| Formula | Case | Functional | Remark | Minimum bond length from adsorbed-species silicon to surface ruthenium [angstrom] | Minimum Si-Si bond length between adsorbate and surface [angstrom] | Maximum Si–H bond distance in the adsorbate [angstrom] | Intramolecular Si–Cl bond length of the adsorbed species [angstrom] |
|---|---|---|---|---|---|---|---|
| SiH2Cl adsorbed on Ru/Si-terminated CsCl-type RuSi(110) precovered with 12.3 O per nm² | slab area 0.97 × 10⁻¹⁴ cm² per cell | rev-vdW-DF2 | the surface itself rearranges; the layer rearranges into a lower form than its reference; the search may have missed a lower arrangement of the layer; may include a further rebuilding of the surface | 2.50 | 2.92 | 1.50 | 2.08 |